At the r2SCAN+U level, the sodium actinium cobalt oxide NaAcCoO4 (P21/m, no. 11) shows a net magnetic moment μ of 0.00 μB/atom.